Within r2SCAN+rVV10 on rescaled r2SCAN geometries, an interstitial boron atom (B_i) in orthorhombic Ni2Si [Pnma] (under 1 bar each of B2H6 and H2, if no compound forms) (remark: not checked against measurements) is found to have a base-10 logarithm of the solid solubility of boron at 100 °C in atoms per matrix atom of -22.3, a base-10 logarithm of the solid solubility of boron at 400 °C in atoms per matrix atom of -10.1 and a base-10 logarithm of the solid solubility of boron at 800 °C in atoms per matrix atom of -4.3.
Within PBEsol on rescaled r2SCAN geometries, an interstitial boron atom (B_i) in cubic WN [Pm-3m] (under 1 bar each of B2H6 and H2, if no compound forms) (remark: not checked against measurements; beyond the dilute limit, so only a formal value) is found to have a base-10 logarithm of the solid solubility of boron at 100 °C in atoms per matrix atom of 8.5, a base-10 logarithm of the solid solubility of boron at 400 °C in atoms per matrix atom of 6.5 and a base-10 logarithm of the solid solubility of boron at 800 °C in atoms per matrix atom of 5.7.